Calculated properties

Within DFT (LDA), orthorhombic Fe1 In2 Ru1 Sc2 in Amm2, No. 38 (+3.6% strain along the [100] axis, no transverse cell relaxation) is found to have a calculated E_gap of 0.00 eV. When Si0.5Ge0.5 (alloy, amorphous) is measured, the optical gap is 1.43 eV (film, hydrogenated a-Si,Ge:H, about 50 at.% Ge, magnetron sputtered, Tauc plot). Within DFT-HSE06, hexagonal ordered Si0.5Ge0.5 in P6_3/mmc, No. 194 is found to have a calculated E_gap of 0.00 eV.